DFT results

Task: estimate the HSE06 result for a Si vacancy near the interface of SiO2 on the polar faces of 4H-SiC (model 4) (1.3 Å into the 4H-SiC from interface 2, the C face, (000-1), of 4H-SiC against SiO2, at a site bonded to 4 C) (remark: one site in one model; one charge is only metastable; the defect moves or rebonds away from this site; this method missed its lab check).
Answer: vertical level above valence band of 4H-SiC (charge -1 to -2) 3.79 eV, relaxation energy after the vertical transition (charge -1 to -2) 0.28 eV, vertical level above valence band of 4H-SiC (charge -2 to -1) 2.66 eV, relaxation energy after the vertical transition (charge -2 to -1) 0.85 eV and mass-weighted displacement ΔQ between the charge states (-1/-2) 1.5 amu^½ Å